Simulation summary

## Sr2FeMoO6 (space group P4/mmm), P4/mmm order with 67% unlike pairs
PBEsol+DMFT results
largest lasting magnetic moment of any d shell in the paramagnetic regime: 4.498 Bohr magnetons
highest instantaneous on-site magnetic moment of the d electrons: 4.556 Bohr magnetons

## Ti6Co5Ir (space group Immm)
PBEsol+DMFT results
largest lasting magnetic moment of any d shell in the paramagnetic regime: 0.613 Bohr magnetons
highest instantaneous on-site magnetic moment of the d electrons: 1.618 Bohr magnetons
quasiparticle mass renormalisation: 1.775

## monoclinic TiReSe4 (space group P2/m)
PBEsol+DMFT results
largest lasting magnetic moment of any d shell in the paramagnetic regime: 0.099 Bohr magnetons
highest instantaneous on-site magnetic moment of the d electrons: 1.526 Bohr magnetons
quasiparticle mass renormalisation: 1.043

## monoclinic Ag2Sb2MnSe6 (space group C2/c)
PBEsol+DMFT results
largest lasting magnetic moment of any d shell in the paramagnetic regime: 4.202 Bohr magnetons
highest instantaneous on-site magnetic moment of the d electrons: 4.285 Bohr magnetons

## cubic TiFe4Zn (space group F-43m), (110)-plane biaxial strain: +1.6%, cell clamped out of plane
PBEsol+DMFT results
largest lasting magnetic moment of any d shell in the paramagnetic regime: 1.016 Bohr magnetons
highest instantaneous on-site magnetic moment of the d electrons: 2.003 Bohr magnetons
quasiparticle mass renormalisation: 2.465

## monoclinic TiMnTe4 (space group C2/m)
PBEsol+DMFT results
largest lasting magnetic moment of any d shell in the paramagnetic regime: 3.393 Bohr magnetons
highest instantaneous on-site magnetic moment of the d electrons: 3.578 Bohr magnetons

## orthorhombic TiNbCo4 (space group Pmma)
PBEsol+DMFT results
largest lasting magnetic moment of any d shell in the paramagnetic regime: 0.324 Bohr magnetons
highest instantaneous on-site magnetic moment of the d electrons: 1.768 Bohr magnetons
quasiparticle mass renormalisation: 1.463

## hexagonal TiFe6Ge4Si2 (space group P6/mmm), ε_[1-100] = +1.5%, uniaxial
PBEsol+DMFT results
largest lasting magnetic moment of any d shell in the paramagnetic regime: 0.907 Bohr magnetons
highest instantaneous on-site magnetic moment of the d electrons: 1.876 Bohr magnetons
quasiparticle mass renormalisation: 2.161